SrZr(AsO4)2 (No. 12) by DFT (r2SCAN) -> G-modulus 36.2 GPa, Young's modulus (Y) 89.3 GPa, Poisson coefficient 0.23, D_calc 4.22 g/cm³, modulus of hydrostatic compression 46.0 GPa, universal anisotropic index 1.5